r²SCAN predicts that Ag12Au4SeTe7 (space group P1) has a density of 9.00 g/cm³, an energy above competing phases of 22 meV/atom and a cohesive energy of 2.85 eV/atom.

HSE gives BaCu2Te2 (space group I4/mmm) a calculated least direct gap of 0.77 eV and a calculated band gap with spin-orbit coupling of 0.59 eV.

r²SCAN gives FeK4Te3 (space group P-6m2) a net magnetic moment of 0.0 μB per atom.

the RPA on the rivals' mixture (on r2SCAN's orbitals) predicts that Be3CrN4 (space group Pmn2_1) has an energy above the rivals' mixture by the RPA of 198 meV per atom.

r2SCAN+U gives CuMnO5Rh2 (space group P-6m2) (remark: the magnetic order is undecided) a largest atomic moment of 3.06 μB and a magnetisation of 0.00 T.

r²SCAN gives Nb2Mn4Al3C3 (space group Cmcm) a largest atomic moment of 2.18 μB, a magnetisation of 0.00 T, a size of the spin polarisation at Fermi level of 0.00 % and a lead of parallel spins over the best other order of -36 meV per magnetic atom.

r²SCAN gives BF6Rh (space group P-1) a density of 3.87 g/cm³, an energy above competing phases of 19 meV/atom and a cohesive energy of 4.50 eV/atom.

r²SCAN predicts that Zn2O (space group P21) has a formation energy of -1.0 eV per atom.

r2SCAN+rVV10 gives Ge3Se7 (space group C222_1) a formation energy of -0.3 eV per atom.

HSE predicts that monoclinic chromium monosulfide has a net magnetic moment of 0.0 μB per atom.

r2SCAN+U predicts that Ba3Ni2O5 (space group P4/nmm) has a largest atomic moment of 1.62 μB, a magnetisation of 0.00 T and a lead of parallel spins over the best other order of -16 meV per magnetic atom.

r²SCAN predicts that In7Si2 (space group P21/c) has a density of 6.15 g/cm³, a cohesive energy of 2.89 eV/atom and a states at Fermi level of 0.33 per eV per atom.

r²SCAN gives CoCuFe2(100) surface (space group P4/mmm) a work function of 3.9 eV.

r²SCAN gives NiPd2 (space group Immm) a volume of 14 Å³ per atom.

r2SCAN+rVV10 gives RuSe6Sn2 (space group C2/m) a volume of 24 Å³ per atom.

r²SCAN gives Cr3Mo3N5 (space group Cm) a bulk modulus of 301 GPa.